First-principles data

Ge1 Se2 Sn1 (space group Pmc21), atomically thin sheet, 2 layers by HSE06@PBE (remark: doubtful) -> electron affinity χ 3.7 eV
Al1 O3 Y1 (space group R-3c) by GW (G₀W₀@PBEsol) -> calculated energy gap 7.2 eV
Au3CuSn4 (space group C2/m) by PBEsol+D3(BJ) -> electronic DOS in a window of about ±0.2 eV centered on the Fermi energy 0.324 states/eV per atom
Ge1 Mg3 P6 Si2 (space group P31m) by revPBE+D3(BJ) (remark: doubtful: the average over energy may be far from the value at the Fermi level itself, and can even change the other way) -> electronic DOS in a window of about ±0.4 eV centered on the Fermi energy 0.210 states/eV per atom
Ru, neutral Ru vacancy, 36-atom cell, from the pure elements by r2SCAN (remark: doubtful: it includes the strain energy of another functional's geometry) -> formation enthalpy 2.7 eV
Cl2 P2 Ti1 Zr1 (space group Pm), atomically thin sheet, 1 layer by r2SCAN+rVV10 (remark: doubtful) -> electron affinity χ 4.8 eV
SrCdSnH2 (space group P3m1), (11-20) surface, 7.1 Å film by PBEsol -> calculated energy gap 0.7 eV
Cd1 O4 Si1 Zn1 (space group I212121) by PBE+D3 -> calculated width of the largest electronic gap close to EF 2.243 eV, calculated energy of the lowest unoccupied state relative to the highest occupied state 2.243 eV
(11-20) Al1 In1 N2 surface (space group R-3m), 9.2 Å film by LDA -> mean distance to the closest neighbouring atom 2.016 angstrom, slab thickness d between the centres of the outermost atoms 7.972 angstrom, minimum atomic pair distance r_min 1.897 angstrom
Al1 Hf4 N2 Sc1 (space group P-6m2) by PBEsol -> electronic DOS in a window of about ±0.4 eV centered on the Fermi energy 0.645 states/eV per atom
O2 Si1 (space group P1), neutral missing O atom (site 1 of 8), 24-atom cell, Si-rich by AM05 (remark: doubtful: it includes the strain energy of another functional's geometry) -> formation enthalpy 1.4 eV
Al1 Ga3 O8 Zn2 (space group R-3m), neutral Al-on-Ga antisite defect, 28-atom cell by HSE06@PBE -> calculated width of the largest electronic gap close to EF 4.710 eV, calculated energy of the lowest unoccupied state relative to the highest occupied state 4.710 eV